Computed values

compound & symmetry & method & B$_{0}$ [GPa] \\
\hline
VTaScB$_{6}$ & P6mm, no. 183 & r2SCAN & 262 \\
Zr$_{4}$EuS$_{5}$ & R-3m, no. 166 & r2SCAN & 103 \\
Ir$_{2}$Sn$_{3}$S$_{3}$ & R-3, no. 148 & r2SCAN+rVV10 & 112 \\
InPt$_{2}$Y$_{2}$ & P4/mbm, no. 127 & PBE & 98 \\
Hg6B8O15 & P2/c & r2SCAN+rVV10 & 40 \\
Li3Ta2S4Cl & R-3m & r2SCAN & 79 \\
MnCs$_{2}$Te$_{2}$ & Ibam, no. 72 & r2SCAN+rVV10 & 18 \\
Mn3ZnC & Pm-3m & r2SCAN & 120 \\
FeTiO3(OH) & Pc & r2SCAN+U & 175 \\
Na$_{4}$Rb$_{2}$O$_{3}$ & R-3m, no. 166 & r2SCAN+rVV10 & 17 \\
NaOH & Pnma, no. 62 & r2SCAN & 30 \\
Ir$_{5}$Gd & P6/mmm, no. 191 & r2SCAN & 252 \\